Simulation summary

Al3CuN5P (C222_1) | r2SCAN | ΔEf -1.10 eV per atom
Al12CdO24Sn5 (001) (Pm) | r2SCAN | surface formation energy 1.08 J m⁻²
Ge4TmZr (Amm2) | r2SCAN | shear modulus G 68 GPa | modulus of elasticity in tension 165 GPa
Ge2Mg9S8 (R3m), neutral missing sulfur atom (v_S), S-rich | r2SCAN | ΔEf 4.53 eV